Simulation summary

* NaCl-type Al<sub>0.75</sub>Sc<sub>0.25</sub>N with 2.08% Mg and 2.08% Zr substitution on the cation sublattice, fully relaxed Al<sub>34</sub>Sc<sub>12</sub>ZrMgN<sub>48</sub> supercell, one special quasi-random structure: r2SCAN+rVV10 (remark: this method missed its lab check) relative energy with respect to the wurtzite phase 149.7 meV per formula unit
* zinc blende AlN with Sr on 8.33% of the cation sites and Ti on 8.33% of the cation sites, stress-free, one quasi-random Al40Sr4Ti4N48 cell: r²SCAN (remark: not checked against measurements) relative energy with respect to the wurtzite phase 47.0 meV per formula unit